Computed values

| Formula | Space group | Functional | Remark | Result |
|---|---|---|---|---|
| ordered Zr0.5Ti0.5FeIrGa | I222 | MS-B86bl | doubtful: it includes the strain energy of another functional's geometry | energy relative to the P-4m2 order with 100% unlike pairs 92.66 meV/atom |
| GaIn5As4Sb2 | P3m1 | LDA | doubtful: it includes the strain energy of another functional's geometry | formation energy -0.13 eV per atom |